First-principles data

With LC-ωPBE-D3(BJ)/SMD//B3LYP-D4, we obtain for the aqueous cleavage of the Si-O bond of Si(CH3)(OH)2-OSiH3 (a cluster model of a low-k organosilicate) by F⁻ (no further explicit waters, etchant at 1 mol/L, associative path) (remark: this method missed its lab check; with so few waters the barrier may be far off) a Gibbs free energy barrier at 25 °C (largest rise from the reactants or any preceding minimum) of 42.5 kJ mol⁻¹ and a log10 k (Eyring, per bond, k in s⁻¹, 25 °C, 1 M etchant) of 5.4.
With r2SCAN-D4/SMD//B3LYP-D4, we obtain for the aqueous cleavage of the Si-N bond of Si(NH2)3-NH2 (a cluster model of silicon nitride) by F⁻ (1 further explicit water, etchant at 1 mol/L, associative path) (remark: this method missed its lab check; with so few waters the barrier may be far off; ωB97M-V's Si-N barriers are far below those from measured etch rates) a Gibbs free energy barrier at 25 °C (largest rise from the reactants or any preceding minimum) of 54.2 kJ mol⁻¹ and a log10 k (Eyring, per bond, k in s⁻¹, 25 °C, 1 M etchant) of 3.3.